Computed values

I1 N9 Rb4 in P4/mbm, No. 127 by HSE06 => calculated least direct gap 5.39 eV
LaOS in C2/m by r2SCAN+rVV10 => calculated least direct gap 2.61 eV